Simulation summary

## Tl2PuBr6 (No. 14)
r2SCAN+U results
site moments (Pu): 4.04 μB

## Co2Ni3Rh (No. 12)
r2SCAN results
site moments (Rh): 0.88 μB

## TlCrPuO6 (P-31c)
r2SCAN+U results
site moments (Cr): 2.26 μB
site moments (Pu): 2.41 μB
site moments (O): -0.10 μB

## Sc5Hf (No. 38)
r2SCAN results
site moments (Hf): 0.06 μB

## Na2UZr2S6 (No. 12)
r2SCAN results
site moments (U): 2.27 μB
site moments (Zr): 0.22 μB

## CeIr2Ge2 (No. 129)
r2SCAN results
site moments (Ce): 0.80 μB

## HfVO4 (No. 109)
r2SCAN+U results
site moments (V): 0.83 μB

## CrMn2Ir (P4/mmm)
r2SCAN results
site moments (Cr): -3.15 μB
site moments (Mn): 3.69 μB
site moments (Ir): 0.49 μB

## YbMnO4 (No. 141)
r2SCAN+U results
site moments (Yb): -0.91 μB
site moments (Mn): 1.52 μB

## Cs2TlVOF5 (I4mm)
r2SCAN+U results
site moments (V): 0.75 μB
site moments (O): -0.11 μB

## La2CuMnSe5 (No. 36)
r2SCAN results
site moments (Cu): -0.18 μB
site moments (Mn): 4.21 μB

## Nb6FeGa2 (No. 189)
r2SCAN results
site moments (Fe): 0.89 μB

## Rb4La3CeSe8 (R-3m)
r2SCAN+rVV10 results
site moments (Ce): 1.02 μB

## Ca5Pu3N8 (No. 166)
r2SCAN results
site moments (Pu): 3.35 μB

## RbPuO3(SeO3) (P1)
r2SCAN+U results
site moments (Pu): 1.05 μB

## YFe5 (No. 216)
r2SCAN results
site moments (Y): -0.37 μB